DFT results

At the r²SCAN+rVV10 level, TlVO3 [Pbcm] shows a calculated density of 6.25 g/cc, a formation energy with respect to competing phases of 5 meV per atom and a cohesive energy E_c of 5.28 eV atom⁻¹. When it is measured, the density is 6.09 g/cm³ (290 K).